Computed values

r²SCAN+rVV10 gives RhGe₂Te₂Se₂ (C2/m) an average net Bader charge per Rh atom of -0.32 e, an average net Bader charge per Ge atom of 0.62 e, an average net Bader charge per Te atom of 0.05 e and an average net Bader charge per Se atom of -0.51 e. r²SCAN+rVV10 gives Ba₈SbP₃Br₄ (R3̄m) an average net Bader charge per Ba atom of 1.37 e, an average net Bader charge per Sb atom of -1.80 e, an average net Bader charge per P atom of -1.90 e and an average net Bader charge per Br atom of -0.85 e. r²SCAN predicts that intermetallic V₆MnNi (Pm3̄) has an average net Bader charge per V atom of 0.45 e, an average net Bader charge per Mn atom of -1.19 e and an average net Bader charge per Ni atom of -1.52 e. r²SCAN gives intermetallic ThAgSn (P6₃/mmc) an average net Bader charge per Th atom of 1.54 e, an average net Bader charge per Ag atom of -0.68 e and an average net Bader charge per Sn atom of -0.86 e. r²SCAN+U predicts that CaLaFe2O6 (Pmn21) has an average net Bader charge per Ca atom of 1.62 e, an average net Bader charge per La atom of 2.17 e, an average net Bader charge per Fe atom of 1.95 e and an average net Bader charge per O atom of -1.28 e. r²SCAN+rVV10 predicts that intermetallic SrYBi₂ (R3̄m) has an average net Bader charge per Sr atom of 1.38 e, an average net Bader charge per Y atom of 1.67 e and an average net Bader charge per Bi atom of -1.53 e. r²SCAN+U predicts that calcium iron molybdenum oxide (Ca₃Fe₄Mo₆O₂₄) (P1̄) has an average net Bader charge per Ca atom of 1.64 e, an average net Bader charge per Fe atom of 1.55 e, an average net Bader charge per Mo atom of 2.68 e and an average net Bader charge per O atom of -1.13 e. r²SCAN gives barium gallium oxide (BaGa₂O₄) (P6₃) an average net Bader charge per Ba atom of 1.64 e, an average net Bader charge per Ga atom of 1.91 e and an average net Bader charge per O atom of -1.37 e. r²SCAN+rVV10 gives palladium platinum antimonide (PdPtSb₆) (C2/m) an average net Bader charge per Pd atom of -0.50 e, an average net Bader charge per Pt atom of -0.88 e and an average net Bader charge per Sb atom of 0.23 e. r²SCAN predicts that double perovskite Ba₂ScTaO₆ (Fm3̄m) has an average net Bader charge per Ba atom of 1.58 e, an average net Bader charge per Sc atom of 2.11 e, an average net Bader charge per Ta atom of 2.98 e and an average net Bader charge per O atom of -1.37 e. r²SCAN+rVV10 gives cesium niobium bromide (Cs₃Nb₂Br₉) (P6₃/mmc) an average net Bader charge per Cs atom of 0.85 e, an average net Bader charge per Nb atom of 1.61 e and an average net Bader charge per Br atom of -0.64 e. r²SCAN gives W₂O₃(PO₄)₂ (P2₁/m) an average net Bader charge per W atom of 3.17 e, an average net Bader charge per P atom of 3.92 e and an average net Bader charge per O atom of -1.29 e.